crystal, case, theory, remark, isotropic As-75 hyperfine coupling of the atom with the most spin (charge state -1) [MHz]
"As dangling bond (backed by one As, one Ga and one In) with O in place of the As near the interface of Al2O3 on As-terminated In0.5Ga0.5As(001)", "0.9 Å deep in In₀.₅Ga₀.₅As, interface 1, top As-terminated In₀.₅Ga₀.₅As(001)/Al₂O₃ interface", HSE06, one site in one model; this method missed its lab check, -42.4